Simulation summary

formula; space group; theory; net magnetic moment μ [Bohr magnetons per atom]
HfSe (hafnium selenide); Pnma; r²SCAN+rVV10; 0.00